Computed values

The band of the Si-Si stretch of SiH bonded to two Cl and Si (mixed with the symmetric Si-Cl stretch of Cl bonded to Si; motion of the slab's own bonds; one mode per cell) at the reacting site after the step SiH2Cl2(g) → SiHCl2* + H* (at two neighbouring top atoms (bare Si and bare Si)) on otherwise H-covered Si(111) (1.2 nm² cell) was studied in r2SCAN+rVV10 (remark: not checked against measurements; the product may have lower forms; less sure, as it couples to atoms that were held), where its IR intensity per cell with the field normal to the surface equals 2.0 km/mol.